Simulation summary

We ran MACE-MPA-0 (machine-learned potential) on Ir1 Mn1 Ni1 V1 in Pmmm ([100] axis strained uniaxially by -2%) and found that its cell volume per atom is 12.6 A^3/atom.

When antiperovskite Sc₃InN in Pm3̄m ([110] axis strained uniaxially by -3.6%) is calculated with HISS, the frequency of the lowest Γ-point optical mode (negative values denote imaginary frequencies) is 157.1 cm-1.

When Al2 Cu3 Ni1 O6 in C2/m is calculated with r2SCAN, the net magnetic moment μ is 0.08 μ_B/atom.

When Al1 Ga1 La1 in Amm2 is calculated with LAK (remark: doubtful: it includes the strain energy of another functional's geometry), the formation enthalpy is -0.70 eV atom⁻¹.